1. β-Si3N4(0001) with 6.0 NH2 and 6.0 NH per nm², reaction Cr(CO)6 → Cr(CO)5* + CO (neutral ligand's displacement), 1.50 nm² cell: r2SCAN+rVV10 d(Cr-N) of the new bond, product 2.23 angstrom